Computed values

According to r²SCAN, an In atom (neighbours O at 2.05, 2.10, 2.15 and 2.20 Å; H at 2.01 Å; nearest metal Zn at 2.97 Å; 2.01 Å from the defect) at an O vacancy holding one H (charge 0; as H on metal; the missing O was bonded to 1 In and 2 Zn; nearest metals Zn at 1.5 Å, Zn at 2.2 Å, In at 2.3 Å, Ga at 3.0 Å and Zn at 3.4 Å) in amorphous InGaZnO₄ with a low mass density of 5.53 g cm⁻³ (remark: not checked against measurements; a learned potential made the glass; it may ionize in a larger cell; this method's Ga and In couplings were 30 to 70% too small in two measured radicals; the isotropic part lacks core polarization; this form is never the stable one in HSE06) has a ¹¹⁵In Fermi contact hyperfine coupling of 609 MHz, a ¹¹⁵In A-tensor principal value (smallest by absolute value) of 579 MHz, an intermediate-magnitude principal value of the ¹¹⁵In hyperfine tensor of 583 MHz and a principal value of A(¹¹⁵In) with the largest magnitude of 664 MHz. At the LAK on r2SCAN geometries level, an In atom (neighbours O at 2.03, 2.08, 2.08 and 2.08 Å; nearest metal Zn at 3.02 Å; 2.51 Å from the defect) at an O vacancy with one H 4.0 Å away (charge 0; as H on metal; the missing O was bonded to 3 In and 1 Ga; the metals nearest to the vacant site are In at 1.8 Å, In at 1.9 Å, In at 2.5 Å, In at 3.3 Å and In at 3.4 Å) in amorphous InGaZnO_x (In/Ga/Zn molar ratio 4/1/1) (remark: not checked against measurements; a learned potential made the glass; it may ionize in a larger cell; the isotropic part lacks core polarization; this form is never the stable one in HSE06) shows a ¹¹⁵In Fermi contact hyperfine coupling of 27.4 MHz, a ¹¹⁵In A-tensor principal value (smallest by absolute value) of 25.2 MHz, an intermediate-magnitude principal value of the ¹¹⁵In hyperfine tensor of 27.3 MHz and a principal value of A(¹¹⁵In) with the largest magnitude of 29.6 MHz. According to HSE06 on r2SCAN geometries, an In atom (neighbours O at 2.08, 2.13, 2.17 and 2.27 Å; H at 2.00 Å; nearest metal Zn at 3.01 Å; 2.0 Å from the defect) at an O vacancy holding one H (charge 0; as H on metal; the missing O was bonded to 2 In and 2 Zn; nearest metals In at 1.7 Å, In at 2.1 Å, Zn at 2.5 Å, Zn at 2.7 Å and Zn at 2.9 Å) in amorphous InGaZnO_x (In/Ga/Zn molar ratio 5/1/6) (remark: not checked against measurements; a learned potential made the glass; it may ionize in a larger cell; this method's Ga and In couplings were 30 to 70% too small in two measured radicals; the isotropic part lacks core polarization; this form is never the stable one in HSE06) has a ¹¹⁵In Fermi contact hyperfine coupling of 404 MHz, a ¹¹⁵In A-tensor principal value (smallest by absolute value) of 375 MHz, an intermediate-magnitude principal value of the ¹¹⁵In hyperfine tensor of 376 MHz and a principal value of A(¹¹⁵In) with the largest magnitude of 461 MHz. At the HSE06 on r2SCAN geometries level, an In atom (neighbours O at 2.10, 2.17, 2.24 and 2.35 Å; nearest metal In at 3.16 Å; 2.08 Å from the defect) with the most spin in its sphere at an O vacancy holding one H (charge 0; as H on metal; the missing O was bonded to 2 In and 1 Ga; nearest metals In at 2.1 Å, Ga at 2.2 Å, In at 2.4 Å, Zn at 3.8 Å and In at 3.9 Å) in amorphous InGaZnO_x (In/Ga/Zn molar ratio 10/1/1) (remark: not checked against measurements; a learned potential made the glass; it may ionize in a larger cell; this method's Ga and In couplings were 30 to 70% too small in two measured radicals; the isotropic part lacks core polarization; this form is never the stable one in HSE06) shows a ¹¹⁵In Fermi contact hyperfine coupling of 5310 MHz, a ¹¹⁵In A-tensor principal value (smallest by absolute value) of 5222 MHz, an intermediate-magnitude principal value of the ¹¹⁵In hyperfine tensor of 5225 MHz and a principal value of A(¹¹⁵In) with the largest magnitude of 5482 MHz.